Calculations on Pt$_{3}$Ge (I4/mcm, no. 140) with DFT-HSE06 yield a formation energy of -0.5 eV/atom.